First-principles data

Crystal	Space group	Case	Theory	Result
Fe3AlGe	-	thin film exposing the (10-11) face, roughly 8 angstroms thick, using the ordered phase's crystallographic axes, outermost aluminum atoms replaced by gallium	PBEsol	DOS near E_F (about ±0.2 eV) 0.773 states/eV per atom; DOS spin polarization near E_F -25.49 %; largest local magnetic moment (spin contribution) 2.135 μ_B
Ta8Cd2C4AsP	Imm2, no. 44	-	PET-MAD-S 1.6 (machine-learned potential)	formation energy from the elements -0.57 eV per atom